Computed values

Formula; Symmetry; System; Method; Surface energy [J/m²]
FeCrO3; Pna21; (120) surface; r²SCAN+U; 1.65
Sc2RhIr; P4/mmm; (100) surface; GGA-PBEsol; 1.96
CsNaY3(O2)F9; P-6m2; (10-10) surface plane; r²SCAN+rVV10; 0.68
Ti3SiC2 MAX phase; -; (0001) surface plane; r²SCAN; 2.77
LuTa7O19; P-6c2; (10-12) surface plane; r²SCAN; 1.25
Co6NiCuB4; Pm; (103) surface plane; r²SCAN; 2.74
ordered ZnSe0.75S0.25; P-43m; (331) surface plane; r²SCAN; 0.60
LiPtSe; F-43m; (311) surface plane; r²SCAN+rVV10; 0.14